compound  case  functional  remark  result
freestanding Hf0.5Zr0.5O2 membrane with (101) faces and 6 cation layers, derived from the tetragonal P42/nmc polymorph  hkl referred to a 3.6×3.6×5.2 Å cell, Hf/Zr alternating planes, clean surfaces, 1 Be substituting Hf and 1 O vacancy per 45 Å², dopants in the topmost cation layer  r²SCAN on r²SCAN+rVV10 geometries  not checked against measurements; the doped film is only metastable  solution energy per Be, taking up wurtzite BeO and giving off monoclinic HfO2 0.911 eV per Be; change in the vacuum level difference across the slab relative to the undoped slab (surface closer to the dopants minus surface farther away) -0.06 eV
freestanding ZnO thin film with (0001) orientation and 7 cation layers derived from the wurtzite structure (P63mc)  2×2 cell of 36 Å², terminated by 2 OH⁻ (positive face) and 2 H⁺ (negative face), with 1 Zn replaced by Be in the middle layers  PBEsol on r²SCAN+rVV10 geometries  not checked against measurements  solution energy (taking up wurtzite BeO and giving off wurtzite ZnO) 0.698 eV per Be